{"compound": "Ca4Sn2N", "space_group": "I41/amd", "method": "LDA", "remark": "doubtful: it includes the strain energy of another functional's geometry", "formation energy per atom [eV per atom]": -1.02}
{"compound": "orthorhombic Al3Ga2In3As8", "space_group": "No. 16", "system": "neutral vacant In site (site 2 of 3), periodic cell with 32 atoms", "method": "LDA", "calculated maximum bandgap in the neighbourhood of the Fermi energy [eV]": 0.323, "calculated energy gap between occupied and unoccupied states [eV]": 0.000}
{"compound": "tetragonal CoLaSb2", "space_group": "No. 129", "system": "(100) slab, 6.5 Å thick film", "method": "HISS", "maximum spin magnetic moment on a single atom [μ_B]": 2.297}
{"compound": "tetragonal GaTiMg2", "space_group": "No. 123", "system": "substitutional Ta on the Ti site, sublattice concentration 1/8", "method": "HSE06", "electronic DOS in a window of about ±0.4 eV centered on the Fermi energy [states/eV per atom]": 0.408}
{"compound": "TiW4", "space_group": "I4/m", "system": "(100) surface, 10.6 Å film", "method": "r²SCAN", "electronic DOS in a window of about ±0.2 eV centered on the Fermi energy [states/eV per atom]": 0.699}
{"compound": "HfV8W3", "space_group": "P3m1", "system": "neutral Hf-on-V antisite (site 1 of 4), 36-atom cell, from the pure elements", "method": "optB88-vdW", "remark": "doubtful: it includes the strain energy of another functional's geometry", "energy of formation [eV]": 1.34}
{"compound": "cubic Ba2NaO6I", "space_group": "No. 225", "method": "PBEsol", "vL (polycrystal) [km s⁻¹]": 5.094, "transverse acoustic velocity vT in polycrystalline form [km s⁻¹]": 2.945, "Debye temperature from elastic wave velocities [K]": 397.6}
{"compound": "tetragonal SnCd2Se4", "space_group": "No. 121", "system": "substitutional Sb on the Se site, sublattice concentration 1/20", "method": "r2SCAN+rVV10", "remark": "doubtful: it includes the strain energy of another functional's geometry", "energy of substitution [eV]": 1.89}